{"formula": "amorphous In-Ga-Zn-O (In:Ga:Zn = 1:3:6)", "case": "Zn atom (bonded to 4 O; 3.89 Å from the defect) at interstitial H (charge +1; as a hydroxyl; nearest metals Ga at 2.4 Å, Zn at 2.6 Å, Zn at 2.7 Å, Zn at 2.8 Å and Ga at 3.2 Å)", "xc": "DFT (r2SCAN)", "remark": "not checked against measurements; a learned potential made the glass; without the cell's charged background, about 0.2 eV higher per unit of positive charge; with the core hole its sign may differ", "Zn 1s binding energy shift in the initial-state approximation, relative to the Zn mean in the pristine film [eV]": 0.03, "Zn 1s binding energy shift in the initial-state approximation, relative to the same atom without the defect [eV]": 0.10}
{"formula": "amorphous SiO2 with 4.1 OH per nm²", "case": "reaction O-H* + Hf(NEtMe)4 → O-Hf(NEtMe)3* + HNEtMe (Hf(NEtMe)4 = tetrakis(ethylmethylamido)hafnium) at a full inhibitor layer of butylphosphonic acid (bound by BuPO3H2 + OH* → PC4H10O3* + H2O; 3.4 per nm²), 1.45 nm² cell, gas at 10 Pa", "xc": "transition-state theory on rev-vdW-DF2//r²SCAN+rVV10", "remark": "not checked against measurements; from a constrained structure, not a true saddle; one patch of a glass that a learned potential made; the final products' energy is unknown; the slab has a lower form; with estimated vibrations", "log10(net TOF / s⁻¹) at 150 °C, without competing reactions": -68.5, "log10(net TOF / s⁻¹) at 250 °C, without competing reactions": -56.9, "log10(net TOF / s⁻¹) at 350 °C, without competing reactions": -49.0}
{"formula": "formation of the SiFClBr⁺/H⁻ ion pair in electron collisions with free SiHFClBr molecules", "xc": "B2GP-PLYP-D3(BJ)//ωB97X-D3(BJ)", "remark": "not checked against measurements", "0 K thermochemical limit for the reaction [eV]": 11.35}
{"formula": "C at the S position paired with a vacancy of S across the layer in a free-standing 2H-MoS2 monolayer", "xc": "hybrid DFT (HSE06)", "remark": "such sites, shapes and spins missed their lab check", "M_tot (spin only, q = +1) [Bohr magnetons]": 1, "shortest C–Mo interatomic distance at charge +1 [Å]": 1.91, "atomic charge of C by Bader partitioning, total charge +1 [e]": -1.21, "M_tot (spin only, q = 0) [Bohr magnetons]": 0.0, "shortest C–Mo interatomic distance at charge 0 [Å]": 1.94, "atomic charge of C by Bader partitioning, total charge 0 [e]": -1.18}
{"formula": "amorphous In2O3", "case": "In atom (bonded to 5 O at 2.09 to 2.22 Å), defect-free quenched configuration #2", "xc": "r²SCAN with semicore states", "remark": "such values missed their lab check, which had only other elements; a learned potential made the glass", "nuclear quadrupole interaction constant C_Q(¹¹⁵In) [MHz]": 251}
{"formula": "gaseous SiH2(NH3)", "xc": "PBE0-D3(BJ)", "dipole moment [D]": 5.34, "E_HOMO [eV]": -5.29, "theoretical HOMO–LUMO gap [eV]": 4.21, "zero-point vibrational energy (ZPVE) [kJ mol⁻¹]": 141.7, "entropy at 298 K and standard pressure [J/(mol K)]": 267, "ω of the strongest IR band (harmonic) [cm^-1]": 1997}
{"formula": "process RuCl3(OH)(g) + e⁻ → RuCl2(OH)(g) + Cl⁺(g) + 2e⁻", "xc": "ωB97M-V//ωB97X-D3(BJ)", "remark": "not checked against measurements; a ground state's spin is unsure", "0 K thermochemical limit for the reaction [eV]": 15.47}
{"formula": "CCHCHCHC_ads on iridium (111)", "xc": "rev-vdW-DF2", "net Bader charge of the adsorbate [e]": -0.59, "adsorbate-induced work function change, one adsorbate per 1.03 nm² [eV]": -0.83, "highest unscaled harmonic adsorbate frequency ω_max [cm^-1]": 3090}
{"formula": "bare Ru(0001) surface", "case": "reaction Ru(PhEt)(Et-chd) → Ru(PhEt)* + Et-chd* (Ru(PhEt)(Et-chd) = (1-ethyl-1,4-cyclohexadiene)(ethylbenzene)ruthenium), supercell area of 1.01 nm²", "xc": "r²SCAN+rVV10", "remark": "not checked against measurements", "E(adsorbed products) − E(separated reactants) [eV]": -4.92}
{"formula": "diamond cubic elemental silicon", "case": "As_i center, charge 0, spin 1/2, about Cs symmetry, nucleus: Si with 1 As at 2.27 Å and 3 Si at 2.28 to 2.37 Å, 2.27 Å from the atom with the most spin", "xc": "DD-PBE0 on HSE06 geometries", "site spin magnetisation (Voronoi-cell integration) [electrons]": 0.064}
{"formula": "P on Se's site in free-standing monolayer 2H-MoSe2", "xc": "r²SCAN+rVV10 with spin–orbit coupling", "remark": "such values missed their lab check", "E(+/0) - E_VBM [eV]": -0.50, "E_CBM - E(+/0) [eV]": 1.96, "ε(+1/0) vs. vacuum [eV]": -5.98, "E(0/-) - E_VBM [eV]": 0.47, "E_CBM - E(0/-) [eV]": 0.99, "ε(0/-1) vs. vacuum [eV]": -5.01}
{"formula": "anatase TiO2 with 1 Mg for Ti and 2 F for O in 16 formula units", "case": "lowest arrangement found, stress-free, space group C2", "xc": "r²SCAN+rVV10", "remark": "not checked against measurements", "mean magnesium–ligand distance [Å]": 1.976, "shortest nearest-neighbour bond length at Mg sites [Å]": 1.934, "effective coordination number of Mg": 5.8, "largest deviation of Mg from its ideal lattice site [Å]": 0.01, "mean titanium–ligand distance [Å]": 1.941, "shortest nearest-neighbour bond length at Ti sites [Å]": 1.780}